We ran vdW-DF2 on Al7P4Sb2As in P1 and found that its ΔE$_{f}$ is -0.65 eV/atom.

We ran HISS+SOC on a (10$\bar{1}$0)-oriented film of YRhZn (ca. 12 Å thick, in the ordered crystal's own setting) and found that its workfunction is 3.06 eV.

We ran PBEsol on BaCa$_{2}$Zn$_{2}$Ga$_{2}$ in R$\bar{3}$m (remark: without LO-TO splitting) and found that its top zone-centre optical mode is 195 cm⁻¹.

We ran r2SCAN on a neutral Rh vacancy (V$_{\mathrm{Rh}}$) in MgMoRh$_{2}$ in P4/mmm (32-atom host supercell, chemical potentials taken from the elemental phases) and found that its energy of formation is 2.53 eV.

When a neutral Cr-on-Pd antisite (site 2 of 5) in CrPd14Ga in P4/mmm (32-atom cell, from the pure elements) is calculated with r2SCAN, the energy of formation is -0.48 eV.

We ran MACE-MPA-0 (machine-learned potential) on a neutral Mo-on-Ta antisite (next to 10 Mo and 4 Ta) in Ta3Mo5 in I4mm (32-atom cell, Mo-rich) and found that its energy of formation is -0.34 eV.

When La$_{4}$PdPSeS in P2/m is calculated with r2SCAN, the S–neighbour distance averaged over the 6 closest atoms is 2.998 Å and the Se–neighbour distance averaged over the 6 closest atoms is 3.086 Å.

When Ti replacing Zr (Ti$_{\mathrm{Zr}}$) in Tl$_{2}$ZrS$_{3}$ in P2$_{1}$/m (1 out of 4) is calculated with r2SCAN+rVV10, the calculated largest spacing between adjacent energy levels near the Fermi level is 0.768 eV and the calculated HOMO-LUMO gap is 0.768 eV.

When V$_{12}$AuGa$_{3}$ in Pmmm is calculated with AM05, the DOS near E$_{F}$ (about ±0.4 eV) is 1.387 states/eV per atom.

We ran r2SCAN+SOC on the (010) surface of Hf3PTe3 in P21/m (9.6 Å film) (remark: doubtful: it includes the strain energy of another functional's geometry) and found that its specific surface energy is 0.99 J/m².

When Li$_{2}$MgCoN$_{2}$ in R3m is calculated with r2SCAN+rVV10 (remark: not the ground state), the net magnetization is 0.50 μB per atom.

We ran r2SCAN on the (100) surface of VIr5 in Cmmm (7.6 Å film) and found that its average nearest-neighbour interatomic distance is 2.561 Å, its film thickness (nucleus to nucleus) is 5.583 Å and its min. internuclear distance is 2.515 Å.